{"compound": "BiAlPAs", "space_group": "Cm", "method": "DFT-r2SCAN", "mean distance from the Bi site to its 4 nearest neighbours [Å]": 2.895}
{"compound": "monoclinic BiGe₂Mg₂Sb₃", "space_group": "C2, no. 5", "method": "DFT-HSE06", "mean distance from the Bi site to its 4 nearest neighbours [Å]": 2.812}